Calculated properties

Q: What does r2SCAN + T-matrix and Boltzmann transport give for Mn_{Ga} in zinc blende GaSb (charge state -1, 5 unpaired electrons, free-carrier scattering neglected, defect concentration 1 × 10²⁰ cm⁻³, T = 300 K, RTA) (remark: this method missed its lab check on dopants that give free carriers; the defect's scattering is probably a little low; leaves out scattering by the defect's spin or reorientation)?
A: The upper cutoff frequency for 50% of the cumulative phonon thermal conductivity is 1.1 THz and the phonon mean free path Λ corresponding to a normalized cumulative thermal conductivity of 50% is 390 nm.

Task: estimate the PBEsol (partly with r2SCAN force constants) + T-matrix and Boltzmann transport result for Hf_{In} in hexagonal InN (defect charge +1, conc. 1E20 cm-3, temp. 300 K, relaxation-time approx., w/o free-carrier scattering) (remark: the same calculation in r2SCAN missed its lab check on dopants that give free carriers; the defect's scattering is probably a little low; the host's gap nearly or wholly closes in this functional).
Answer: upper cutoff frequency for 50% of the cumulative phonon thermal conductivity 2.2 THz and phonon mean free path Λ corresponding to a normalized cumulative thermal conductivity of 50% 210 nm

Task: estimate the PBEsol (partly with r2SCAN force constants) + T-matrix and Boltzmann transport result for Ir on Ga's site in beta-Ga2O3 (C2/m) (octahedral Ga site, neutral, 1e20 defects/cm³, 300 K, relaxation-time approximation) (remark: the same calculation in r2SCAN missed its lab check).
Answer: upper cutoff frequency for 50% of the cumulative phonon thermal conductivity 2.1 THz and phonon mean free path Λ corresponding to a normalized cumulative thermal conductivity of 50% 69 nm

Q: What does PBEsol (partly with r2SCAN force constants) + T-matrix and Boltzmann transport give for Rh_{C} in 4H-SiC (P6₃mc, #186) (4H phase, Rh displaced from the quasi-cubic C site on relaxation, -1 charge state, 1×10²⁰ defects per cm³, without phonon-electron scattering, at 300 K in the relaxation time approximation) (remark: the same calculation in r2SCAN missed its lab check on dopants that give free carriers; the defect's scattering is probably a little low; from a small supercell, whose images affect the defect strongly)?
A: The upper cutoff frequency for 50% of the cumulative phonon thermal conductivity is 2.3 THz and the phonon mean free path Λ corresponding to a normalized cumulative thermal conductivity of 50% is 1100 nm.

Q: What does PBEsol (partly with r2SCAN force constants) + T-matrix and Boltzmann transport give for Pᵢ in bixbyite In₂O₃ (defect charge +5, conc. 1E20 cm-3, temp. 300 K, relaxation-time approx., w/o free-carrier scattering) (remark: the same calculation in r2SCAN missed its lab check on dopants that give free carriers; the defect's scattering is probably a little low; rough, as an atom is too loosely held to be harmonic)?
A: The upper cutoff frequency for 50% of the cumulative phonon thermal conductivity is 1.7 THz and the phonon mean free path Λ corresponding to a normalized cumulative thermal conductivity of 50% is 16 nm.

Q: What does PBEsol (partly with r2SCAN force constants) + T-matrix and Boltzmann transport give for Cu_{Hf} in monoclinic HfO₂ (P2₁/c, #14) (q = -2, S = 1/2, Cu relaxed off-site, no electron-phonon scattering, defect density 1e20 cm⁻³, RTA at 300 K) (remark: the same calculation in r2SCAN missed its lab check on dopants that give free carriers; the defect's scattering is probably a little low; leaves out scattering by the defect's spin or reorientation; the host's anharmonic force constants fit less well than usual)?
A: The upper cutoff frequency for 50% of the cumulative phonon thermal conductivity is 2.1 THz and the phonon mean free path Λ corresponding to a normalized cumulative thermal conductivity of 50% is 34 nm.

Task: estimate the HSE06 (partly with r2SCAN force constants) + T-matrix and Boltzmann transport result for Moᵢ in BN (F4̄3m, #216) (charge state 0, defect concentration 1×10²⁰ cm⁻³, T = 300 K, within the RTA) (remark: the same calculation in r2SCAN missed its lab check; from a small supercell, whose images affect the defect strongly).
Answer: upper cutoff frequency for 50% of the cumulative phonon thermal conductivity 8.6 THz and phonon mean free path Λ corresponding to a normalized cumulative thermal conductivity of 50% 47 nm

Q: What does HSE06 (partly with r2SCAN force constants) + T-matrix and Boltzmann transport give for Nb_{Ga} in alpha-GaN (1 × 10²⁰ cm⁻³ defects in the +1 charge state, 1 unpaired electron each, at 300 K in the relaxation time approximation, excluding scattering by free carriers) (remark: the same calculation in r2SCAN missed its lab check on dopants that give free carriers; the defect's scattering is probably a little low; leaves out scattering by the defect's spin or reorientation; from a small supercell, whose images affect the defect strongly)?
A: The upper cutoff frequency for 50% of the cumulative phonon thermal conductivity is 3.8 THz and the phonon mean free path Λ corresponding to a normalized cumulative thermal conductivity of 50% is 190 nm.

Q: What does HSE06 (partly with r2SCAN force constants) + T-matrix and Boltzmann transport give for Nᵢ in bromellite (BeO) (defect charge -1, conc. 1E20 cm-3, temp. 300 K, relaxation-time approx., w/o free-carrier scattering) (remark: the same calculation in r2SCAN missed its lab check on dopants that give free carriers; the defect's scattering is probably a little low)?
A: The upper cutoff frequency for 50% of the cumulative phonon thermal conductivity is 8.8 THz and the phonon mean free path Λ corresponding to a normalized cumulative thermal conductivity of 50% is 41 nm.

Q: What does PBEsol (partly with r2SCAN force constants) + T-matrix and Boltzmann transport give for Si_{N} in 2H-AlN (charge state +1, 2 unpaired electrons, free-carrier scattering neglected, defect concentration 1 × 10²⁰ cm⁻³, T = 300 K, RTA) (remark: the same calculation in r2SCAN missed its lab check on dopants that give free carriers; the defect's scattering is probably a little low; leaves out scattering by the defect's spin or reorientation; from a small supercell, whose images affect the defect strongly; sensitive to a small gap between the defect's levels)?
A: The upper cutoff frequency for 50% of the cumulative phonon thermal conductivity is 7.1 THz and the phonon mean free path Λ corresponding to a normalized cumulative thermal conductivity of 50% is 28 nm.

Task: estimate the r2SCAN + T-matrix and Boltzmann transport result for Ni_{Ge} in Ge-I (charge state 0, defect concentration 1×10²⁰ cm⁻³, T = 300 K, within the RTA) (remark: this method missed its lab check; rough, as its electronic state depends on the k-points).
Answer: upper cutoff frequency for 50% of the cumulative phonon thermal conductivity 2.4 THz and phonon mean free path Λ corresponding to a normalized cumulative thermal conductivity of 50% 66 nm